Simulation summary

* elementary step N2O* → N2* + O* on Rh(111) precovered with 1.9 cyclopentadienyl groups per nm², periodic surface cell of 1.57 square nanometres: RPBE//rev-vdW-DF2 (remark: the reactant is unbound in this method, so this means little) activation energy from the adsorbed reactant 0.09 eV
* non-crystalline In-Zn oxide of metal composition In:Zn = 1:2, Zn atom (bonded to 4 O; 2.45 Å from the defect) at interstitial H (charge -1; as a hydroxyl; nearest metals Zn at 2.2 Å, Zn at 2.5 Å, Zn at 2.6 Å, In at 2.8 Å and In at 2.9 Å): HSE06 on r2SCAN geometries (remark: such values missed their lab check; a learned potential made the glass; it may ionize in a larger cell; metals trap two of the electrons, and in HSE06 such forms are almost never as stable as charge +1) ⁶⁷Zn quadrupole coupling C_Q (eQV_zz/h) -24.4 MHz
* amorphous InGaZnO4 with 6.9 OH/nm², band of the Ga-O stretch of OH bonded to Ga (one mode per cell) at the reacting site before the step O-SiH2(NHtBu)* + H2O → O-SiH2(OH)* + tBuNH2 (earlier: SiH2(NHtBu)2 binds at O-H and loses NHtBu as tBuNH2), slab model with a cell area of 1.2 nm²: r2SCAN+rVV10 (remark: one small patch, and a learned potential made the glass) average length of the stretching bonds 1.822 Å, longitudinal interatomic force constant (Cartesian IFC) of the bond 16.5 eV/Å²
* Si(100)-(2×1) with the dangling bond of each dimer atom saturated by H, band of the antisymmetric C-H stretch of CH3 bonded to C (12 modes per cell) at the reacting site after the step Si-H* + Hf(NEt2)4 → Si-Hf(NEt2)3* + HNEt2, slab model with a cell area of 1.2 nm²: rev-vdW-DF2 (remark: not checked against measurements; the product may have lower forms) out-of-plane IR intensity per cell 51 km/mol
* β-Si3N4 (0001) surface with NH2 and NH densities of 6.0 and 6.0 nm⁻², respectively, reaction Hf-N-H* + TiCl4 → Hf-N-TiCl3* + HCl (next cycle's ligand exchange; following N-H* + HfCl4 → N-HfCl3* + HCl and then N-HfCl3* + NH3 → N-HfCl2(NH2)* + HCl and then N-HfCl2(NH2)* + NH3 → N-HfCl(NH2)2* + HCl and then N-HfCl(NH2)2* + NH3 → N-Hf(NH2)3* + HCl; the grafted Hf is bonded to one N and two NH2 of the surface), 1.50 nm² simulation cell: rev-vdW-DF2//r2SCAN+rVV10 (remark: r2SCAN+rVV10 missed its lab check on barriers; a higher saddle may lie on the way; a lower path may exist; the saddle covers only a later part of the step; the saddle may be that of another motion) activation energy from the start of the reaction path 0.95 eV, TS energy vs. separated reactants -1.02 eV, overall kinetic barrier for reaction and desorption (largest cumulative climb between any state and a later one) 1.26 eV
* otherwise H-terminated diamond (111) surface, reaction B(CH3)3(g) → B(CH3)2* + CH3* (dissociative adsorption) at two neighbouring top atoms (bare C and bare C), 0.88 nm² simulation cell: transition-state theory on rev-vdW-DF2//r2SCAN+rVV10 (remark: r2SCAN+rVV10 missed its lab check on barriers; a spin crossing wasn't calculated) log10[k(700 °C)/s⁻¹], starting from the adsorbed state 11.4, log10[k(900 °C)/s⁻¹], starting from the adsorbed state 11.8, log10[k(1100 °C)/s⁻¹], starting from the adsorbed state 12.1
* otherwise clean (110)-oriented InP surface, reaction Al(CH3)2* → AlCH3* + CH3(g) (desorption of a radical) at a surface P atom, 1.47 nm² simulation cell: r2SCAN+rVV10 pre-cleavage Al-C bond length 1.95 Å
* NTa (P-62m), Au_i migration: RPBE on r2SCAN geometries (remark: not checked against measurements) diffusion barrier along [001] 3.12 eV, upper-bound activation energy for migration in three dimensions 3.40 eV, relative energy of the true interstitial configuration, referenced to the most stable configuration with the atom on a host site 0.66 eV, migration barrier for purely interstitial diffusion, without occupying a host lattice site 2.73 eV
* rock-salt MgO, Pd_Mg, defect conc. 1E20/cm³, zero charge, 2 unpaired e⁻: PBEsol (partly with r2SCAN force constants) + T-matrix and Boltzmann transport (remark: the same calculation in r2SCAN missed its lab check; leaves out scattering by the defect's spin or reorientation) lattice thermal conductivity (LTC) at T = 200 K 58.4 W m⁻¹ K⁻¹, lattice thermal conductivity (LTC) at T = 400 K 31.5 W m⁻¹ K⁻¹, lattice thermal conductivity (LTC) at T = 600 K 20.8 W m⁻¹ K⁻¹
* B4 OZn, S_O–N_O complex, charge 0, spin 1/2, about Cs symmetry, nucleus: S with 4 Zn at 2.25 to 2.29 Å, part of the defect, 3.15 Å from the atom with the most spin: DD-PBE0 on HSE06 geometries ³³S NQCC -6.88 MHz, Voronoi atomic spin population ρ 0.109 electrons
* β-Ga2O3 (C2/m), Zn on Ga's site next to interstitial Li, charge +2, spin 1, on the Ga site with 4 O at a mean 1.84 Å, about Cs symmetry, nucleus: Ga with 4 O at 1.83 to 1.86 Å, 3.25 Å from the atom with the most spin: DD-PBE0 on HSE06 geometries (remark: the isotropic part lacks core polarization) A_iso(⁶⁹Ga) -21.7 MHz, anisotropic part (A∥ − a_iso)/2 of the ⁶⁹Ga hyperfine interaction 0.43 MHz
* bond-breaking step CH3CH2OH* → CH2CH2OH* + hydrogen adatom on iridium (111) with a preadsorbed PF3 density of 2.9 nm⁻², periodic surface cell of 1.03 square nanometres: harmonic transition-state theory on optB88-vdW//rev-vdW-DF2 (remark: the same calculation in rev-vdW-DF2 missed its lab check on clean surfaces' barriers) 200 °C forward rate constant, log10(k/s⁻¹) 5.1, 300 °C forward rate constant, log10(k/s⁻¹) 6.3, 400 °C forward rate constant, log10(k/s⁻¹) 7.1, base-10 logarithm of the per-site reverse rate constant in s⁻¹ at 300 °C and unit coverages 5.9
* bare (11-20) face of 4H-SiC, surface Si atom (bonded to 3 C, and to C of the adsorbate; 0.1 Å above the adsorbate-free surface's top heavy atom) beside reacted SiMe3Cl (split into C2H6ClSi (on C and Si) and CH3 (on Si)), adsorbed at an areal density of 0.93/nm²: r2SCAN ΔSCF on r2SCAN+rVV10 geometries (remark: its lab check passed, but had no case like this; other products may be lower) Si 2p3/2 BE (vs. E_vac of the adsorbate-free surface, one-point calibration to experiment) 105.40 eV, ΔEB(Si 2p3/2) relative to the substrate line -0.14 eV, initial-state contribution to the Si 2p3/2 core-level shift relative to the substrate peak -0.37 eV, final-state relaxation term in BE(Si 2p3/2) − BE(substrate Si 2p3/2) 0.23 eV
* In-Ga-Zn oxide (amorphous, 3:1:1 metal atomic ratio), O atom (neighbours Zn at 1.95 Å (which has 4 O), In at 2.11 Å (5 O), In at 2.15 Å (5 O); 2.57 Å from the defect) at interstitial H (charge -1; as H on metal; nearest metals In at 1.8 Å, In at 2.3 Å, In at 2.7 Å, In at 3.0 Å and Ga at 3.2 Å): r2SCAN ΔSCF (remark: not checked against measurements; a learned potential made the glass; usually not the lowest form at this charge; without the cell's charged background, about 0.2 eV higher per unit of positive charge) ΔBE(O 1s) relative to the O mean in the defect-free film -0.68 eV
* α-quartz SiO2(10-10) with 7.6 vicinal silanols per nm², etch step (*O)2SiF2 + HF(g) + NH3(g) → (*O)SiF3 + *OH + NH3(g) (HF breaking the Si-O back bond, with NH3 as the proton's relay; once the site has reacted with 1 HF), 1.31 nm² cell: HSE06-D3(BJ)//r2SCAN+rVV10 (remark: not checked against measurements) reaction energy from separated reactants to separated products 0.00 eV, energy of reaction for the most favourable site examined, with reactants and products at infinite separation -0.48 eV, energy of the adsorbed products relative to the separated reactants -0.56 eV
* zircon-type HfO4Si, P_Si–P_Si complex, charge +1, spin 1/2, about C1 symmetry, nucleus: P with 4 O at 1.54 Å, part of the defect, 3.47 Å from the atom with the most spin: HSE06 (remark: this charge is never the stable one) Voronoi atomic spin population ρ 0.002 electrons